Simulation summary

| Compound | Space group | System | Theory | Remark | Result |
|---|---|---|---|---|---|
| LiCoV4O8 | R-3m | - | r2SCAN | - | heat of formation -2.44 eV/atom |
| La2Zr2O7 | Fd-3m | - | HSE06 | - | calculated energy band gap 5.60 eV |
| MgRhSb | F-43m | - | r2SCAN+rVV10 | - | bulk modulus K 111 GPa |
| CsIr8Zn2Al4As2 | P4/mmm | - | r2SCAN | - | density 12.07 g/cm^3; E_hull (compound itself excluded from the hull) 119 meV atom⁻¹; E_coh 5.38 eV/atom; DOS(E_F) 0.36 per eV per atom |
| MgHfF6 | R-3 | - | r2SCAN | - | magnetization M 0.00 μ_B/atom |
| ordered In0.25Ga0.75BO3 (01-18) surface | R-3 | - | r2SCAN+rVV10 | - | semilocal EA 3.62 eV; ionization potential (semilocal DFT) 8.24 eV |
| HfTa | P4/nmm | - | r2SCAN | - | heat of formation 0.10 eV/atom |
| CsKWS4 (001) surface | Pnma | against: water | HSE06, as a correction to r2SCAN+rVV10 | - | HSE06 ionisation potential (IP) 5.68 eV; electron affinity (EA) from the HSE06 hybrid functional 2.98 eV |
| W4Si8N16F | P63/mmc | - | r2SCAN | - | magnetization M 0.00 μ_B/atom |
| CaY2ZrS6 | C2/m | - | r2SCAN+rVV10 | - | volume per atom 25.2 Å^3/atom |
| BaGa4O7 | P312 | - | r2SCAN | - | heat of formation -2.31 eV/atom |
| Ti4N5 | I4/m | slab: large | r2SCAN | −0.96 eV on another face | E_ads(H) from r2SCAN -0.68 eV |
| CaFeSb2 | P4/nmm | - | r2SCAN | - | heat of formation -0.50 eV/atom |
| Hf2Ta4C5 | R-3m | - | r2SCAN | - | elastic shear modulus 197 GPa; elastic modulus 481 GPa |
| TiB (211) surface | Pnma | - | r2SCAN | - | surface energy per unit area 3.01 J m⁻² |
| LiCdAlF6 | P6322 | - | r2SCAN+rVV10 | - | magnetization M 0.00 μ_B/atom |
| Ti2TcFe (11-20) surface | R-3m | - | r2SCAN | - | surface energy per unit area 2.53 J m⁻² |
| La3GaN | Cmcm | - | r2SCAN | - | heat of formation -0.90 eV/atom |
| Gd12Al16Hf3O48 | R-3 | ion: Cu, by: interstitial, directions: 1 | a search for hops corrected in HSE06 (with a learned potential, which alone relaxed some or all structures) | - | lowest barrier to long-range interstitial Cu migration with the HSE06 hybrid functional 4.83 eV |
| Ba2CdIn | Fm-3m | - | r2SCAN | - | volume per atom 38.3 Å^3/atom |
| NbVC2 | R-3m | - | r2SCAN | the magnetic order is undecided | magnetization M 0.00 μ_B/atom |
| Mg2TiO4 | Pnma | (100) surface | r2SCAN | - | ionization energy 5.90 eV |
| MoO3 | R-3 | - | r2SCAN | - | bulk modulus K 48 GPa |
| Ca3Sc8In3Se8S8 (0001) surface | R-3m | - | r2SCAN+rVV10 | - | surface energy per unit area 0.23 J m⁻² |
| SnTe5 (11-1) surface | P2/m | - | r2SCAN+rVV10 | - | work function 4.89 eV |
| Ca4Cu3Ga | Pm | - | r2SCAN | - | magnetization M 0.00 μ_B/atom |
| Fe6Co3Sn7Ge2 | P6/mmm | - | PBEsol | - | maximum local magnetic moment 1.53 Bohr magnetons; saturation magnetization 0.00 T; abs((N_↑ − N_↓)/(N_↑ + N_↓)) at E_F 0.00 %; FM stabilisation energy against the most favourable competing order -9 meV per magnetic atom |
| Ag2Au3Sc5O10 | C2/m | N on O's site | the study of a defect (r2SCAN, against HSE06's band edges, with one trapped carrier's self-interaction removed) | - | mid-gap defect formation energy in the most favourable chemical-potential limit 4.26 eV |
| Lu7CmMo12O48 | P1 | - | r2SCAN | - | density 4.10 g/cm^3; E_hull (compound itself excluded from the hull) 5 meV atom⁻¹; E_coh 6.19 eV/atom |
| Mg2Au3TaO6 | C2/m | - | r2SCAN | - | bulk modulus K 139 GPa |
| Ti9Cd2Tl2Al2C5 | R3m | - | r2SCAN | - | bulk modulus K 129 GPa |
| Ba2Sr2Ca2H7Cl4F | Pccm | - | r2SCAN | - | heat of formation -1.71 eV/atom |